DFT results

SiO2/Si0.5Ge0.5(001) strained to Si, Si dangling bond (backed by two Si and one Ge, a model of the Pb1 centre) near the interface, 1.0 Å into the Si0.5Ge0.5 from interface 1, total charge -1, reaction: Si-H → bare Si + H in a nearby bond / HSE06 + transition-state theory with a kT/h prefactor (remark: one path at one site in one model; the bonds that change differ from those named; this method missed its lab check) / log10(k_rev/s⁻¹) with zero-point energy correction at 125 °C 10.3 / log10(k_rev/s⁻¹) with zero-point energy correction at 400 °C 11.6